Calculated properties

- wurtzite ZnS doped with 8.33% Cd on the cation sites, stress-free, one quasi-random Zn44Cd4S48 cell, lowest unconstrained path found for polarization reversal in 48 formula units: r²SCAN+rVV10 transition-state volume per cation 40.54 Å^3, saddle-point c/a ratio 1.644, calculated band gap (at the transition state) 2.63 eV
- layered hexagonal (held flat) GaN with Mg on 16.7% of the cation sites and Si on 16.7% of the cation sites, clamped to the wurtzite phase's (0001) plane at +2% biaxial strain, one quasi-random Ga32Mg8Si8N48 cell: r²SCAN+rVV10 average volume per cation 21.33 Å^3, c/a axial ratio 1.464, average in-plane normal stress, (σ_1 + σ_2)/2, tension positive -9.3 GPa
- (Ga, Gd) co-doped layered hexagonal AlN with 12.5% Ga and 12.5% Gd on the cation sites, layers held flat, stress-free, one quasi-random Al36Ga6Gd6N48 cell: r²SCAN+rVV10 average volume per cation 21.75 Å^3, c/a axial ratio 1.290
- calcium-doped HfO2, antipolar orthorhombic phase (Pbca), 6.25% of cation sites doped, 3.12% of oxygen sites vacant as compensation, clamped to the polar phase's (111) plane at -2% biaxial strain, in its own lowest orientation, one quasi-random Hf30Ca2O62 cell: r²SCAN+rVV10 average volume per cation 32.75 Å^3, average in-plane normal stress, (σ_1 + σ_2)/2, tension positive -6.1 GPa